CoPt$_{2}$Pd$_{2}$ intermetallic in #107, lattice fixed to that of CoPt$_{2}$Ni$_{2}$ by SevenNet-l3i5 (machine-learned potential) => lowest zone-center optical phonon frequency (negative if imaginary) 87.50 1/cm
silver cobalt palladium arsenide AgCoPd$_{2}$As$_{2}$ in #115 by PET-OMat-S (machine-learned potential) => lowest zone-center optical phonon frequency (negative if imaginary) 27.71 1/cm
L12 VPt$_{3}$, uniaxial [001] strain of -3% by MEAM (force field) => lowest zone-center optical phonon frequency (negative if imaginary) 129.6 1/cm
SiGe$_{4}$C in #156, at 4.5 GPa by PET-OMat-S (machine-learned potential) => lowest zone-center optical phonon frequency (negative if imaginary) 58.47 1/cm
Y$_{2}$Cu$_{3}$Al intermetallic in #8 by PBEsol => lowest zone-center optical phonon frequency (negative if imaginary) 99.40 1/cm, EPC constant λ 0.535, electron mean free path at 300 K 3.732 nm
Sb$_{4}$O$_{2}$S$_{2}$TeSe in #8, uniaxial [010] strain of -2% by PET-OMat-S+D3(BJ) (machine-learned potential) => lowest zone-center optical phonon frequency (negative if imaginary) 43.72 1/cm
vanadium molybdenum oxide V$_{2}$MoO$_{8}$ in #35, uniaxial [010] strain of -0.75% by r2SCAN => lowest zone-center optical phonon frequency (negative if imaginary) -153.8 1/cm, ε$_{∞}$ (isotropic average) 5.582, static refractive index n(0) averaged over directions 2.363
zirconium nitride Zr$_{3}$N$_{4}$ in #166, -0.8% biaxial strain parallel to (0001) by r2SCAN => lowest zone-center optical phonon frequency (negative if imaginary) 84.29 1/cm, isotropic average of the lattice thermal conductivity tensor at 300 K 8.791 W/(m K), κ$_{L}$ perpendicular to c at 300 K 9.765 W/(m K), κ$_{ph}$ ∥ c at 300 K 6.843 W/(m K), κ$_{l}$,avg (300 K, no isotope scattering) 8.896 W/(m K)
WSi3C4 in Amm2, -1.5% biaxial strain in the (001) plane by GFN1-xTB (tight binding) => lowest zone-center optical phonon frequency (negative if imaginary) 118.6 1/cm
Mg$_{3}$Y$_{6}$Cu$_{2}$Ni intermetallic in #65, +0.5% biaxial strain parallel to (010) by r2SCAN => lowest zone-center optical phonon frequency (negative if imaginary) 61.51 1/cm
Ti2ZrVGe2 in P-4m2, -1.5% biaxial strain in the (001) plane by HSE06 => lowest zone-center optical phonon frequency (negative if imaginary) 119.5 1/cm
Ti$_{3}$Al$_{5}$ intermetallic in #47 by PBEsol => lowest zone-center optical phonon frequency (negative if imaginary) 184.8 1/cm
Ba$_{6}$ZrSe$_{5}$S$_{3}$ in #42 by r2SCAN => lowest zone-center optical phonon frequency (negative if imaginary) 39.58 1/cm, ε$_{∞}$ (isotropic average) 4.666, static refractive index n(0) averaged over directions 2.160
hafnium tin oxide HfSn$_{2}$O$_{6}$ in #162 by PET-MAD-S 1.6+D3(BJ) (machine-learned potential) => lowest zone-center optical phonon frequency (negative if imaginary) 100.6 1/cm
SnMoS4 in Cm, +1.5% biaxial strain in the (100) plane by rVV10 => lowest zone-center optical phonon frequency (negative if imaginary) 57.66 1/cm
γ′-TiCo$_{3}$, -2.4% biaxial strain parallel to (110) by PBEsol (remark: doubtful: the cells may be in different spin or electronic states, so their differences needn't come from the stated change) => lowest zone-center optical phonon frequency (negative if imaginary) 199.7 1/cm